Simulation summary

[DFT (r2SCAN)] Ge dangling bond backed by two Si and one Ge near the interface of SiO2 on relaxed Si0.5Ge0.5(001), 0.5 Å into the Si0.5Ge0.5 from interface 2, total charge 0, reaction: Ge• + HF → Ge-F + H (remark: one path at one site in one model; the released atom ends up bonded, not free; not checked against measurements): energy of the initial state relative to the neutral dangling bond alone and HF in the gas = -0.16 eV, energy of the transition state relative to the neutral dangling bond alone and HF in the gas = 0.93 eV, energy of the final state relative to the neutral dangling bond alone and HF in the gas = -0.28 eV
[r2SCAN+rVV10] As dangling bond with three Ga back bonds close to the interface of HfO2 on (110) GaAs, 1.2 Å into the GaAs from interface 2, the lower (110) face of GaAs against HfO2, total charge 0, reaction: As• + HF → As-F + H (remark: one path at one site in one model; the dangling bond's spin starts on another atom; the released atom ends up bonded, not free; an end point may not be fully relaxed; the path dips below its start; the reactants have a lower arrangement; not checked against measurements): energy of the initial state relative to the neutral dangling bond alone and HF in the gas = 0.03 eV